First-principles data

compound	space group	case	theory	result
orthorhombic NiGe	Pnma	-	DFT-PBE	formation enthalpy -0.31 eV atom⁻¹
SrCuP	P63/mmc	neutral Sr vacancy, 24-atom cell	DFT-r2SCAN	density of states within about 0.4 eV of the Fermi energy 0.207 states/eV per atom